Relaxed structures from a DFT study of Cd on In's site at the P core of the 30° Shockley partial in InP (F-43m)

They can include metastable forms and reference structures, such as a clean host or a free molecule. Learned potentials proposed many of the starting structures, and made any amorphous part.

The defect in the dipole's cell (CdIn287P288, charge +1), relaxed in r2SCAN:
576
Lattice="22.3452 -20.4671 0.9988 21.172 20.4671 -0.9253 0 0 16.707" pbc="T T T"
P 13.007 9.788 -0.405
P 27.513 9.781 -0.254
In 15.433 10.625 -0.28
In 29.907 10.651 -0.339
P 15.466 13.194 -0.261
In 17.951 3.828 -0.151
P 17.893 6.384 -0.226
P 25.14 6.376 -0.189
In 20.307 7.224 -0.189
In 27.538 7.232 -0.246
P 20.284 9.781 -0.208
In 22.695 10.628 -0.202
P 22.7 13.184 -0.167
In 17.893 14.037 -0.181
In 25.107 14.038 -0.2
P 22.807 2.966 -0.1
In 25.203 3.824 -0.122
P 17.964 16.6 -0.095
P 25.132 16.591 -0.12
In 20.393 17.468 -0.068
In 15.83 0.42 0.028
In 22.936 0.414 0.039
P 18.292 -3.828 0.213
In 20.696 -2.982 0.178
P 13.513 -0.471 0.171
In 13.551 -2.996 0.292
In 27.992 -2.993 0.253
P 30.525 -7.235 0.399
P 32.97 -3.755 0.388
In 11.179 -6.549 0.485
In 32.945 -6.348 0.492
P 11.235 -4.044 0.499
P 8.741 -7.281 0.621
In 6.353 -3 0.739
In 35.414 -2.971 0.829
P 6.378 -0.441 0.864
In 4.055 0.469 0.984
P 42.942 -0.438 1.082
In 40.552 0.429 1.139
P 35.646 -0.416 1.232
P 4.408 3.002 1.239
In 6.872 3.817 1.306
P 6.925 6.38 1.421
In 35.961 3.923 1.501
P 35.977 6.459 1.55
P 9.999 -0.625 1.644
In 9.365 7.197 1.618
P 11.873 2.922 1.695
P 33.547 3.154 1.719
In 31.14 7.298 1.707
P 31.133 9.836 1.731
In 11.794 10.656 1.667
In 14.257 3.815 1.833
P 14.247 6.384 1.762
P 28.76 6.396 1.836
P 16.655 9.789 1.82
In 26.307 10.631 1.842
In 28.801 3.846 1.903
P 21.522 6.375 1.908
In 16.664 7.226 1.851
In 23.928 7.224 1.9
P 23.902 9.779 1.884
In 19.073 10.631 1.878
P 19.093 13.192 1.911
P 26.305 13.182 1.874
In 21.509 14.044 1.929
P 19.179 2.974 1.958
P 26.42 2.969 1.971
In 21.585 3.82 1.978
P 21.567 16.603 2.017
In 23.983 17.469 1.993
P 31.31 -0.453 2.079
P 24.178 -0.444 2.126
In 19.333 0.423 2.145
In 26.567 0.418 2.098
In 33.546 0.676 2.141
In 21.945 -16.617 2.238
P 16.938 -0.422 2.193
Cd 12.267 0.427 2.206
P 19.53 -17.482 2.28
P 22.008 -14.06 2.329
In 24.428 -13.212 2.338
In 21.994 -6.39 2.343
P 21.928 -3.836 2.27
In 17.089 -2.971 2.305
In 24.337 -2.996 2.281
In 17.215 -13.176 2.389
P 24.447 -10.652 2.372
P 17.206 -10.63 2.423
In 19.616 -9.784 2.374
In 26.869 -9.813 2.42
P 19.584 -7.233 2.36
P 26.858 -7.25 2.392
In 14.751 -6.384 2.448
P 14.699 -3.838 2.414
P 29.237 -3.84 2.372
In 31.659 -2.99 2.427
In 29.278 -6.407 2.468
In 9.961 -3.065 2.468
P 31.725 -10.689 2.564
In 12.376 -9.804 2.564
P 12.358 -7.263 2.609
P 34.163 -7.228 2.605
In 7.533 -6.431 2.717
In 36.599 -6.418 2.819
P 7.562 -3.889 2.775
In 7.86 0.4 2.778
P 36.66 -3.849 2.9
In 39.11 -3.018 3.001
P 2.965 -0.438 3.092
In 0.58 0.435 3.146
P 39.361 -0.463 3.216
In 37.001 0.417 3.293
P 8.139 2.913 3.375
P 37.114 2.981 3.551
In 10.606 3.717 3.713
P 10.579 6.312 3.733
In 34.779 7.288 3.657
In 32.341 4.008 3.813
P 32.349 6.523 3.798
In 12.997 7.202 3.829
P 13.006 9.782 3.774
In 29.925 10.663 3.833
In 27.547 7.246 3.927
P 27.524 9.796 3.922
In 15.429 10.627 3.899
P 15.457 13.197 3.92
P 15.512 2.962 3.958
P 30.017 2.986 3.984
In 17.93 3.808 4.026
P 17.884 6.371 3.951
P 25.15 6.38 3.987
In 20.299 7.219 3.989
P 20.285 9.779 3.967
In 22.697 10.633 3.975
P 22.716 13.193 4.008
In 17.884 14.034 4.001
In 25.126 14.055 3.975
P 22.814 2.969 4.074
In 25.207 3.827 4.053
P 17.946 16.596 4.096
P 25.193 16.614 4.055
In 20.372 17.46 4.114
P 27.735 -0.458 4.222
P 20.587 -0.436 4.218
In 22.977 0.419 4.207
In 30.094 0.425 4.163
P 23.13 -17.475 4.325
In 25.558 -16.616 4.333
In 15.629 0.41 4.251
In 18.345 -16.611 4.381
P 25.63 -14.058 4.431
In 20.808 -13.201 4.423
P 23.208 -7.242 4.439
P 18.316 -3.836 4.384
P 25.565 -3.849 4.388
In 20.714 -2.987 4.354
In 27.979 -3.006 4.435
P 13.224 -0.452 4.401
P 18.395 -14.055 4.465
In 28.06 -13.22 4.499
P 28.09 -10.654 4.519
P 20.815 -10.644 4.46
In 16.005 -9.787 4.522
In 23.231 -9.799 4.457
P 15.975 -7.242 4.518
In 18.376 -6.386 4.451
In 25.626 -6.407 4.468
In 13.483 -2.967 4.498
P 13.604 -10.646 4.618
In 30.517 -9.811 4.633
P 30.527 -7.232 4.576
P 32.983 -3.757 4.564
In 32.949 -6.351 4.669
In 11.114 -6.342 4.668
P 11.059 -3.763 4.68
P 8.735 -7.257 4.795
In 6.441 -2.996 4.901
In 35.442 -3.006 4.991
P 6.739 -0.438 4.982
In 4.3 0.425 5.125
P 42.876 -0.446 5.278
In 40.498 0.434 5.347
In 33.547 0.669 5.325
P 35.785 -0.465 5.384
P 4.447 2.98 5.404
In 6.895 3.805 5.451
P 6.933 6.372 5.584
In 35.974 3.921 5.653
P 35.98 6.457 5.731
In 9.365 7.199 5.787
In 11.795 10.657 5.843
P 11.839 2.873 5.916
P 33.569 3.132 5.858
P 14.227 6.353 5.943
In 31.136 7.306 5.908
P 31.131 9.841 5.915
In 14.265 3.781 6.022
P 28.756 6.4 6.013
In 16.651 7.208 6.024
P 16.648 9.774 5.993
In 26.307 10.628 6.017
P 19.185 2.974 6.127
P 26.416 2.969 6.149
In 28.795 3.85 6.058
P 21.524 6.376 6.082
In 23.93 7.224 6.073
P 23.902 9.778 6.06
In 19.069 10.621 6.052
P 19.095 13.183 6.083
P 26.301 13.179 6.056
In 21.511 14.041 6.101
P 31.437 -0.408 6.229
In 21.59 3.821 6.15
P 21.575 16.601 6.183
In 23.989 17.477 6.15
P 16.978 -0.436 6.29
P 24.164 -0.445 6.321
In 19.363 0.424 6.28
In 26.549 0.419 6.305
In 21.935 -16.612 6.419
P 19.518 -17.479 6.461
P 22.003 -14.056 6.506
In 24.422 -13.201 6.515
P 24.446 -10.643 6.548
P 19.582 -7.233 6.544
In 21.993 -6.392 6.524
P 14.716 -3.867 6.548
P 21.927 -3.837 6.456
P 29.253 -3.826 6.546
In 17.1 -2.984 6.463
In 24.335 -2.997 6.463
In 17.218 -13.176 6.566
P 17.205 -10.629 6.607
In 19.616 -9.785 6.554
In 26.87 -9.806 6.599
P 26.864 -7.242 6.568
In 14.762 -6.41 6.61
In 29.285 -6.396 6.645
In 31.674 -2.955 6.592
In 12.142 0.384 6.566
P 31.726 -10.688 6.741
In 12.376 -9.811 6.699
P 12.36 -7.27 6.695
P 34.161 -7.228 6.785
In 7.531 -6.444 6.903
In 9.938 -3.095 6.909
In 36.595 -6.412 7.004
P 7.534 -3.901 6.995
P 36.646 -3.841 7.1
In 39.092 -3.002 7.187
P 3.002 -0.427 7.179
In 7.694 0.437 7.218
In 0.611 0.436 7.265
P 39.281 -0.441 7.423
In 36.906 0.477 7.529
P 8.093 2.96 7.575
P 9.948 -0.625 7.744
P 37.099 3.018 7.738
In 34.768 7.301 7.833
In 10.57 3.73 7.931
P 10.574 6.316 7.906
P 13.005 9.781 7.95
In 32.35 3.916 7.969
P 32.362 6.459 7.968
In 12.995 7.202 8.009
In 29.908 10.651 8.014
P 15.552 2.97 8.14
P 17.892 6.385 8.126
In 27.539 7.232 8.107
P 20.284 9.781 8.145
P 27.513 9.782 8.1
In 15.432 10.622 8.073
P 15.465 13.191 8.093
P 29.999 3.006 8.155
In 17.961 3.83 8.199
In 25.204 3.824 8.231
P 25.14 6.376 8.165
In 20.307 7.224 8.164
In 22.696 10.628 8.151
P 22.701 13.184 8.186
In 17.892 14.036 8.172
In 25.108 14.038 8.153
P 25.133 16.591 8.234
In 30.183 0.47 8.288
P 22.807 2.967 8.252
P 17.963 16.599 8.259
In 20.392 17.467 8.285
P 20.544 -0.432 8.405
P 27.807 -0.44 8.384
In 15.864 0.435 8.395
In 22.941 0.415 8.392
P 23.141 -17.476 8.491
In 25.57 -16.618 8.491
In 20.702 -2.984 8.532
P 13.529 -0.48 8.527
In 18.344 -16.608 8.564
P 18.396 -14.054 8.643
P 25.632 -14.06 8.596
In 20.809 -13.2 8.603
P 20.82 -10.645 8.637
In 23.235 -9.798 8.636
P 23.216 -7.24 8.615
In 18.365 -6.385 8.631
In 25.633 -6.4 8.644
P 18.299 -3.832 8.566
P 25.578 -3.841 8.563
In 27.991 -2.993 8.606
In 28.065 -13.231 8.666
P 28.09 -10.662 8.694
In 15.991 -9.787 8.703
P 15.959 -7.238 8.705
P 32.969 -3.755 8.741
In 13.557 -3.032 8.656
P 13.577 -10.619 8.796
In 30.516 -9.815 8.81
P 30.525 -7.235 8.753
In 11.181 -6.558 8.837
In 32.944 -6.349 8.846
P 11.23 -4.047 8.848
P 8.74 -7.28 8.973
In 6.354 -3.006 9.088
In 35.413 -2.971 9.183
P 6.397 -0.444 9.218
In 4.065 0.466 9.338
P 42.942 -0.439 9.435
In 40.553 0.429 9.491
P 35.645 -0.417 9.585
P 4.41 3.001 9.593
In 6.869 3.824 9.655
P 6.922 6.384 9.774
In 35.961 3.923 9.854
P 35.977 6.458 9.903
P 9.978 -0.638 9.989
In 9.363 7.192 9.971
In 11.794 10.653 10.02
P 11.889 2.918 10.073
P 33.547 3.154 10.072
P 14.242 6.376 10.117
In 31.141 7.299 10.06
P 31.134 9.837 10.085
In 14.3 3.814 10.198
P 28.76 6.397 10.189
In 16.664 7.221 10.204
P 16.652 9.784 10.173
P 23.904 9.78 10.238
In 19.072 10.628 10.231
In 26.309 10.633 10.196
P 26.307 13.185 10.228
P 19.182 2.974 10.312
P 26.42 2.97 10.324
In 21.59 3.821 10.331
In 28.801 3.847 10.257
P 21.523 6.376 10.261
In 23.929 7.226 10.254
P 19.092 13.189 10.264
In 21.508 14.043 10.283
In 23.982 17.469 10.347
P 31.309 -0.453 10.433
P 21.567 16.602 10.37
P 16.954 -0.426 10.549
P 24.182 -0.444 10.479
In 12.247 0.408 10.519
In 19.35 0.425 10.499
In 26.57 0.419 10.451
In 33.545 0.676 10.494
P 19.53 -17.482 10.633
In 21.945 -16.617 10.591
P 21.932 -3.837 10.624
In 24.34 -2.996 10.635
P 22.007 -14.06 10.682
In 17.216 -13.179 10.743
In 24.427 -13.212 10.691
P 24.445 -10.652 10.725
In 19.617 -9.787 10.727
P 19.587 -7.235 10.713
P 26.857 -7.249 10.745
In 21.997 -6.391 10.697
P 29.236 -3.838 10.725
In 17.103 -2.978 10.659
P 17.208 -10.633 10.777
In 26.867 -9.812 10.772
In 14.756 -6.397 10.805
In 29.276 -6.405 10.821
P 14.712 -3.846 10.773
In 9.969 -3.1 10.834
In 31.659 -2.99 10.78
P 31.725 -10.694 10.918
In 12.377 -9.806 10.917
P 12.359 -7.263 10.963
P 34.162 -7.231 10.959
In 7.537 -6.432 11.071
P 7.562 -3.884 11.129
In 36.598 -6.419 11.172
In 7.827 0.426 11.154
P 36.659 -3.85 11.254
In 39.109 -3.019 11.354
P 2.966 -0.438 11.443
In 0.581 0.435 11.497
P 39.36 -0.463 11.568
In 37 0.416 11.646
P 8.137 2.927 11.73
P 37.114 2.98 11.904
In 34.779 7.287 12.011
In 10.601 3.714 12.11
P 10.583 6.304 12.082
P 13.005 9.779 12.128
In 32.341 4.008 12.167
P 32.349 6.523 12.152
In 13 7.2 12.191
In 29.926 10.664 12.187
P 15.524 2.966 12.326
P 30.017 2.986 12.338
P 17.885 6.372 12.306
P 25.151 6.381 12.34
In 20.301 7.22 12.343
In 27.548 7.247 12.281
P 20.285 9.78 12.321
P 27.525 9.797 12.275
In 15.429 10.626 12.253
In 22.698 10.634 12.328
P 15.456 13.195 12.273
In 25.126 14.054 12.33
P 22.815 2.97 12.428
In 17.946 3.812 12.385
In 25.209 3.828 12.406
P 22.715 13.193 12.361
In 17.883 14.033 12.355
P 17.945 16.596 12.449
P 25.192 16.615 12.408
In 30.095 0.425 12.517
In 20.37 17.46 12.467
P 27.735 -0.457 12.577
P 20.596 -0.437 12.572
In 15.655 0.419 12.599
In 22.984 0.42 12.561
P 23.13 -17.476 12.678
In 18.345 -16.612 12.734
In 25.557 -16.616 12.687
P 18.323 -3.84 12.739
P 25.565 -3.848 12.743
In 20.72 -2.988 12.708
P 13.217 -0.428 12.742
P 18.395 -14.056 12.819
P 25.628 -14.058 12.783
In 20.808 -13.201 12.777
P 20.816 -10.645 12.815
In 23.231 -9.799 12.811
P 23.209 -7.242 12.794
In 18.381 -6.39 12.805
In 25.627 -6.407 12.823
In 13.479 -2.975 12.84
In 27.98 -3.005 12.789
In 28.056 -13.218 12.853
P 28.088 -10.652 12.872
In 16.007 -9.791 12.876
P 15.98 -7.247 12.873
P 30.527 -7.231 12.927
P 32.982 -3.757 12.917
P 13.604 -10.647 12.972
In 30.515 -9.809 12.984
In 32.948 -6.351 13.021
In 11.117 -6.347 13.026
P 11.059 -3.763 13.047
P 8.736 -7.255 13.151
In 6.439 -2.997 13.261
In 35.442 -3.006 13.344
P 6.731 -0.438 13.346
In 4.291 0.426 13.482
P 42.874 -0.446 13.628
P 35.785 -0.465 13.737
In 40.497 0.434 13.699
In 33.548 0.67 13.678
P 4.445 2.981 13.758
In 6.891 3.809 13.82
P 6.932 6.376 13.935
In 35.974 3.921 14.007
P 35.981 6.457 14.085
In 9.364 7.205 14.136
P 33.569 3.132 14.211
In 11.795 10.659 14.196
P 11.836 2.88 14.286
P 14.227 6.353 14.301
In 31.136 7.306 14.262
P 16.648 9.774 14.348
P 31.131 9.841 14.269
In 14.266 3.781 14.394
In 28.795 3.85 14.411
P 21.525 6.376 14.436
P 28.756 6.4 14.366
In 16.651 7.208 14.382
In 23.931 7.224 14.426
P 23.902 9.778 14.413
In 19.069 10.621 14.407
In 26.307 10.627 14.372
P 19.095 13.183 14.437
P 26.299 13.177 14.41
P 19.188 2.975 14.487
P 26.416 2.97 14.503
In 21.593 3.822 14.506
In 21.511 14.041 14.455
P 21.574 16.601 14.536
In 23.988 17.477 14.506
P 16.98 -0.436 14.636
P 31.437 -0.408 14.583
In 19.365 0.425 14.629
P 24.165 -0.445 14.678
In 26.549 0.419 14.66
P 19.518 -17.479 14.814
In 21.934 -16.612 14.772
P 21.927 -3.837 14.812
In 17.097 -2.985 14.812
In 24.336 -2.997 14.818
P 22.003 -14.056 14.86
In 17.218 -13.176 14.92
In 24.422 -13.201 14.87
P 24.446 -10.643 14.902
In 19.616 -9.785 14.909
P 19.583 -7.233 14.9
P 26.864 -7.242 14.922
In 21.994 -6.392 14.879
P 14.712 -3.861 14.893
P 29.253 -3.826 14.9
In 31.675 -2.954 14.946
P 17.206 -10.629 14.963
In 26.87 -9.806 14.953
In 14.761 -6.404 14.958
In 29.286 -6.396 14.998
In 12.111 0.395 14.964
P 31.726 -10.684 15.088
In 12.376 -9.811 15.053
P 12.361 -7.271 15.052
P 34.162 -7.226 15.137
In 7.529 -6.446 15.26
In 9.929 -3.09 15.28
In 36.595 -6.412 15.358
P 7.529 -3.905 15.351
P 36.646 -3.841 15.453
In 39.092 -3.002 15.54
P 2.993 -0.427 15.532
In 0.604 0.437 15.616
In 7.687 0.443 15.583
P 39.282 -0.441 15.776
In 36.906 0.478 15.882
P 8.1 2.966 15.929
P 9.923 -0.632 16.111
P 37.099 3.019 16.092
In 34.768 7.302 16.186
In 10.579 3.755 16.316
In 32.35 3.916 16.323
P 10.57 6.337 16.251
P 32.362 6.459 16.322
In 12.995 7.209 16.367
P 15.549 2.966 16.5
P 29.999 3.005 16.508
In 30.182 0.469 16.642
P 27.806 -0.441 16.738
P 23.139 -17.476 16.844
In 25.568 -16.617 16.847
P 20.537 -0.431 16.759
In 18.344 -16.607 16.918
P 25.634 -14.059 16.949
P 25.577 -3.841 16.918
P 18.397 -14.053 16.998
In 20.809 -13.199 16.957
In 28.067 -13.232 17.023
P 28.091 -10.662 17.047
P 20.821 -10.644 16.992
In 23.235 -9.797 16.99
P 23.216 -7.24 16.97
In 18.362 -6.38 16.984
In 25.633 -6.401 16.998
P 13.577 -10.619 17.15
In 15.989 -9.781 17.055
P 15.955 -7.232 17.056
In 30.517 -9.815 17.162
